DFT results

| compound | symmetry | case | theory | remark | result | observed |
|---|---|---|---|---|---|---|
| AlV3O6F2 | Pmm2 | - | HSE06 | - | formation enthalpy -2.89 eV atom⁻¹ | - |
| K5O | Pmmn | - | r2SCAN | - | volume 52.8 Å3/atom | - |
| Y3BiO6 | R-3 | - | HSE06 | - | total magnetic moment per atom 0.00 Bohr magnetons per atom | - |
| thoreaulite (SnTa2O6) | - | - | MPB, on r²SCAN with the gap of HSE06 | - | min. pitch of two adjacent waveguides operating at 532 nm 624 nm | - |
| ordered In0.5Ga0.5Pb | P4/nmm | - | PBEsol | - | total magnetic moment per atom 0.00 Bohr magnetons per atom | - |
| InGa2N3 | Cmc21 | temperature: 300, mass of: In, mass: 69.7 | Boltzmann equation in r²SCAN+rVV10, with In's mass set to 69.7 | - | average lattice thermal conductivity at 300 K (BTE, r2SCAN) with the atomic mass of one element changed 106.32 W/mK; lattice thermal conductivity along the most conductive direction at 300 K (BTE, r2SCAN, atomic mass of one element changed) 121.65 W/mK; smallest principal component of the lattice thermal conductivity tensor at 300 K from the Boltzmann transport equation with r²SCAN and a modified mass for one element 83.85 W/mK; κL,max/κL,min at 300 K (r²SCAN, BTE, mass of one element modified) 1.45; isotopically pure average lattice thermal conductivity at 300 K (r2SCAN, BTE, one element's mass changed) 117.81 W/mK; mean fractional linewidth ⟨Γ/ω⟩ at T = 300 K from the phonon BTE (r2SCAN, one element assigned a different mass) 0.24 % | - |
| Be2SiO4 | I-4 | - | r2SCAN | - | D_calc 3.07 g cm⁻³; ΔE vs. competing phases 109 meV atom⁻¹; atomization energy per atom 6.28 eV atom⁻¹ | Be2SiO4 (phenakite, R-3): density 2.98 g/cm³ (298 K) |
| Pt5SbSe3 | Pc | - | r2SCAN | - | bulk modulus B 137 GPa | - |
| Ba4YBi2TaO12 | P2/m | gap: G0W0 | G0W0 from r²SCAN | - | minimum vertical gap from one-shot GW before the excitonic correction 3.01 eV | - |
| CsHf2V3O12 | R-3c | - | r²SCAN+U | - | modulus of rigidity (G) 39 GPa; modulus of elasticity 102 GPa | - |
| Cd11Ge2Te11 | Pmm2 | - | r²SCAN+rVV10 | - | formation enthalpy -0.41 eV atom⁻¹ | - |
| Li4CuZnSi2 | P-4m2 | - | r2SCAN | - | volume 12.9 Å3/atom | - |
| Lu2CrTh3O12 | Cm | - | r2SCAN | - | calculated bandgap energy 1.65 eV | - |
| LuBi3O6 (11-20) surface | R-3 | - | r2SCAN | - | IP 4.74 eV | - |
| Mg2Ga4Al | I4/mmm | - | r²SCAN, for the best-conducting or the mean polarisation | above a zero of ε1 at 0.82 eV that is too damped to count | energy ħω_pl of the lowest plasma resonance (highest-conductivity or mean polarisation) 13.72 eV | - |
| Rb4LiSn8TeI3Br8Cl8 | P1 | - | HSEsol | - | D_calc 4.04 g cm⁻³ | - |
| CaTa2O6 | P-3 | - | PBE0 | - | calculated bandgap energy 6.69 eV | CaTa2O6 (phase not stated): band gap 4.0 eV |
| Sr2Ti2O5 | P42/mmc | - | r2SCAN | - | volume 13.3 Å3/atom | - |
| takedaite (Ca3(BO3)2) | - | (0001) surface plane | r2SCAN | - | IP 5.45 eV | - |
| Ca2Sn | Pnma | temperature: 600, bands: hse06, carriers: electrons, doping: 19 | strained cells' stresses (r²SCAN) | - | longitudinal modulus used as AMSET input 59 GPa | - |
| BiTeCl | P63mc | - | r²SCAN+rVV10 | - | D_calc 6.23 g cm⁻³; ΔE vs. competing phases -27 meV atom⁻¹; atomization energy per atom 2.84 eV atom⁻¹ | - |
| Mg3AlHfTi3N8 | R-3m | - | r2SCAN | - | formation enthalpy -1.58 eV atom⁻¹ | - |
| Ca2Bi2TiTa2O12 | P1 | - | r2SCAN | - | D_calc 7.47 g cm⁻³; ΔE vs. competing phases 8 meV atom⁻¹; atomization energy per atom 6.16 eV atom⁻¹ | - |
| Nd3MoCr2B12 (010) surface | C2/m | - | r2SCAN | - | work function Φ 2.73 eV | - |